{"compound": "near-interface O vacancy in GeO2/Ge(001)", "system": "z = 3.5 Å into a-GeO2 (z = 0 at interface 2), bonding neighbors: 2 Ge", "method": "HISS", "remark": "one site in one model; shallow levels aren't counted", "stable charge across the gap of Ge [e]": 0.00}